Formula, Symmetry, Case, Method, Remark, Substitution energy [eV]
ferroelectric lithium niobate, "R3c, no. 161", "As_{Nb} center, substitution level 1/8", HSE, -, 6.18
alpha-calcium fluoride, -, "Cu_{Ca} center, substitution level 1/8", GGA-PBEsol, -, 8.40
G-phase MnAl₁₂, -, "In_{Al} center, substitution level 1/24", GGA-PBEsol, -, 0.64
PtCu3, I4/mmm, "Li substituting for Cu (site 2 of 2), 1 in 24", mBEEF, doubtful: it includes the strain energy of another functional's geometry, -0.71
SrAl₄O₇ (strontium dialuminate), "C2/c, no. 15", "Se_{Al} center (site 1 of 2), substitution level 1/8", LDA, doubtful: it includes the strain energy of another functional's geometry, 8.65
HfSnS₄, "Imma, no. 74", "Al_{Hf} center, substitution level 1/4", optB88-vdW, doubtful: it includes the strain energy of another functional's geometry, 2.77
Au5In3, Cmcm, "Pb substituting for In (7-fold site), 1 in 12", r²SCAN, doubtful: it includes the strain energy of another functional's geometry, 0.32
chalcopyrite copper gallium sulfide, -, "Rh_{Ga} center, substitution level 1/8", GGA-PBEsol, -, 2.11